NaCl-type GaN with 8.33% Li and 16.7% Si substitution on the cation sublattice, zero stress, one Ga₃₆Si₈Li₄N₄₈ special quasirandom structure (SQS) by DFT (r2SCAN) (remark: not checked against measurements) → lattice parameter a 4.183 angstrom
the reaction TiCp2* → Ti(Cp)* + (Cp)* on N/Ti-terminated TiN(100) by optB88-vdW//rev-vdW-DF2 (remark: the same calculation in rev-vdW-DF2 missed its lab check; the saddle has no imaginary mode on a rigid slab; DFT didn't follow the whole path) → reaction barrier measured from the adsorbed reactant 0.48 eV
rutile germania, substitutional Ag on the Ge site, charge 0, spin 1/2, about D2h symmetry, nucleus: O with 2 Ge at 1.86 to 1.90 Å and 1 Ag at 1.97 Å, 1.97 Å from the atom with the most spin, mean of 4 alike by r2SCAN on HSE06 geometries → ¹⁷O C_Q 10.0 MHz, Voronoi spin population of the atom 0.037 electrons
the reaction SiH4* → SiH3* + H* on Si-terminated NbSi2(10-12) precovered with 7.8 CH3O per nm², 1.53 nm² cell by r2SCAN+rVV10//rev-vdW-DF2 (remark: the same calculation in rev-vdW-DF2 missed its lab check on clean surfaces' barriers; the surface itself rearranges; an adsorbed state may be short-lived; it may split as it lands; the layer rearranges into a higher form than its reference, and a lower one may exist; no saddle was found on the path) → maximum energy along the proposed reaction path, relative to the adsorbed reactant 0.53 eV
amorphous InGaZnO_x (In/Ga/Zn molar ratio 2/3/1), O atom (neighbours Ga at 1.85 Å (which has 4 O), In at 2.09 Å (5 O), In at 2.17 Å (5 O); 2.74 Å from the defect) at an O vacancy with one H 3.4 Å away (charge -1; as H on metal; the missing O was bonded to 2 In, 1 Ga and 1 Zn; the metals nearest to the vacant site are In at 1.5 Å, In at 1.8 Å, In at 2.6 Å, In at 2.8 Å and Ga at 3.4 Å) by r2SCAN ΔSCF (remark: not checked against measurements; a learned potential made the glass; metals trap two of the electrons, and in HSE06 such forms are almost never as stable as charge +1; without the cell's charged background, about 0.2 eV higher per unit of positive charge) → O 1s binding energy relative to the average for oxygen in the defect-free film 0.32 eV
Hf₀.₅Zr₀.₅O₂:(Y,H) in the polar Pca2₁ phase, 3.12% cation-site Y and 1.56% anion-site H, at zero stress, one Zr₁₆Hf₁₅YO₆₃H SQS realization, spatially uniform switching, roles of polar and spacer layers exchanged by r2SCAN+rVV10 (remark: this method missed its lab check; another path to the same state is lower; real films switch at far lower fields) → intrinsic coercive field for forward switching, from the steepest slope of the energy path 17.1 MV/cm, backward intrinsic coercive field (maximum-slope estimate from the switching path) 15.6 MV/cm
amorphous In-Ga mixed oxide with a molar In-to-Ga ratio of 3:1, In atom (bonded to 5 O; to 6 O without the defect; 2.29 Å from the defect) at an O vacancy (charge +2; the missing O was bonded to 3 In; nearest metals In at 2.2 Å, In at 2.3 Å, In at 2.4 Å, Ga at 3.6 Å and Ga at 3.8 Å) by HSE06 on r2SCAN geometries (remark: such values missed their lab check, which had only other elements; a learned potential made the glass; includes a lasting rearrangement of the glass) → C_Q(¹¹⁵In) 178 MHz
Al at the coincidence interface of Ir(111) with Al-terminated α-Al2O3(0001), area per solute 0.77 nm², supercell with 3:1 surface cells, rotation angle 30°, in-plane strains in Al₂O₃ of -1.1% and -1.1% by RPBE (remark: not checked against measurements; an idealized interface, with no sites tried inside the Al2O3; the cell's two interfaces act on each other across the thin layer) → segregation energy at the most stable site, relative to a substitutional site in bulk Ir (negative = favorable segregation) -0.95 eV
cubic boron arsenide (F4̄3m), H interstitial, charge -1, C3v symmetry, local vibrational mode: the 2nd highest of 4, a bend or wag of H across its bond to B, 2-fold degenerate by HSE06 at r2SCAN's lattice → harmonic vibrational frequency (64-site supercell, single k-point) 1218 cm-1
CHC adsorbate on a Sc/Si-terminated ScSi(010) slab (bulk axes c < a < b) by optB88-vdW//rev-vdW-DF2 (remark: the same calculation in rev-vdW-DF2 missed its lab check) → reaction energy of formation from gaseous CH₄ and gaseous H₂ 2.87 eV
amorphous SiO2 with 4.1 OH per nm², band of the antisymmetric Si-O stretch of OH bonded to Si (mixed with the bend of OH bonded to Si; one mode per cell) at the reacting site before the step O-H* + HfCl4 → O-HfCl3* + HCl, 1.5 nm² cell by r2SCAN+rVV10 (remark: one small patch, and a learned potential made the glass) → average bond length for the stretching mode 1.611 angstrom, Cartesian interatomic force constant along the bond 28.9 eV/Å², participation of the named motion in the band 48 %
MgO (magnesia), substitutional B on the Mg site neighboring substitutional Li on the Mg site, charge +1, spin 1/2, about Cs symmetry, nucleus: O with 5 Mg at 2.01 to 2.06 Å, 3.07 Å from the atom with the most spin, mean of 2 alike by r2SCAN on HSE06 geometries (remark: HSE06, which gave the structure, may spread the hole too far; in a test radical the isotropic part was over 25% off the all-electron value) → ¹⁷O hyperfine coupling (A_xx + A_yy + A_zz)/3 -7.14 MHz, ¹⁷O anisotropic hfi parameter (A∥ − a)/2 -10.2 MHz
Mg3CdTe4 (P-43m), interstitial Mo, an ordered alloy by hybrid DFT (HSE06) → shortest Mo–Te bond length, q = +3 2.96 angstrom, shortest Mo–Te bond length, q = +2 2.96 angstrom, shortest Mo–Te bond length, q = +1 2.85 angstrom, shortest Mo–Cd bond length, q = 0 2.71 angstrom
clean Si(100)-p(2×2) with buckled dimers, band of the Si-N stretch of N bonded to two C, Hf and Si (one mode per cell) at the reacting site after the step HfCp(NMe2)3 → Hf(C5H5)(NMe2)2* + NMe2*, 1.2 nm² surface cell by DFT (PBEsol) (remark: the product may have lower forms) → average bond length for the stretching mode 1.875 angstrom
IrF6 adsorbed on Si-terminated IrSi(011) (axes b < a < c) precovered with 7.6 CH3 per nm², supercell area of 1.57 nm² by rev-vdW-DF2 (remark: this method missed its lab check on clean surfaces; the layer rearranges into a higher form than its reference, and a lower one may exist; it may split as it lands) → ΔΔE_ads vs. clean surface (positive = weaker binding) 1.42 eV
vapor-phase ligand metathesis of RuCl₄ with AlH(CH₃)₂ giving RuHCl₃ and Al(CH₃)₂Cl by PBE0-D3(BJ)//ωB97X-D3(BJ) (remark: not checked against measurements; a ground state's spin is unsure) → enthalpy change of the reaction at 298 K -152.2 kJ/mol